Calculated properties

DFT-r2SCAN gives Cs2SeBr2Cl4 (I4/mmm) an electronic dielectric permittivity εel (r2SCAN meta-GGA) of 3.70.
DFT-r2SCAN gives Ca2ZrTiO6 (R3) an electronic dielectric permittivity εel (r2SCAN meta-GGA) of 4.66.
DFT-r2SCAN gives AlNaSSe (Pna2₁, No. 33) an electronic dielectric permittivity εel (r2SCAN meta-GGA) of 3.94.
DFT-r2SCAN predicts that O₃PoSr (Pnma, No. 62) has an electronic dielectric permittivity εel (r2SCAN meta-GGA) of 6.97.
DFT-r2SCAN predicts that BaSrTh2N4 (P-6m2) has an electronic dielectric permittivity εel (r2SCAN meta-GGA) of 7.41.
DFT-r2SCAN predicts that TlPbCl₃ (thallium lead trichloride) (Cmcm, No. 63) has an electronic dielectric permittivity εel (r2SCAN meta-GGA) of 4.25.
DFT-r2SCAN gives Cd(NO3)Cl (Pc) an electronic dielectric permittivity εel (r2SCAN meta-GGA) of 2.90.
DFT-r2SCAN predicts that Li₃MgN₃Zn₂ (Imm2, No. 44) has an electronic dielectric permittivity εel (r2SCAN meta-GGA) of 5.58.
DFT-r2SCAN gives N₂SrTi (P4/nmm, No. 129) an electronic dielectric permittivity εel (r2SCAN meta-GGA) of 7.27.
DFT-r2SCAN gives MgNa₂S₄Sn (P2/m, No. 10) an electronic dielectric permittivity εel (r2SCAN meta-GGA) of 5.17.
DFT-r2SCAN predicts that Ca₂ClF₂I (P4mm, No. 99) has an electronic dielectric permittivity εel (r2SCAN meta-GGA) of 3.29.
DFT-r2SCAN predicts that Cl₂K₄S₃ (Pmc2₁, No. 26) has an electronic dielectric permittivity εel (r2SCAN meta-GGA) of 3.04.
DFT-r2SCAN gives PbTiO₃ (PTO) (Amm2, No. 38) an electronic dielectric permittivity εel (r2SCAN meta-GGA) of 6.40. Experimentally, PbTiO3 (P4mm) has an electronic permittivity of 6.25.
DFT-r2SCAN gives CaV₂O₆ (calcium metavanadate) (C2/m, No. 12) an electronic dielectric permittivity εel (r2SCAN meta-GGA) of 3.93.
DFT-r2SCAN predicts that BaPbS₂ (P4/mmm, No. 123) has an electronic dielectric permittivity εel (r2SCAN meta-GGA) of 8.47.
DFT-r2SCAN predicts that K2AgAs (Cmcm) has an electronic dielectric permittivity εel (r2SCAN meta-GGA) of 6.27.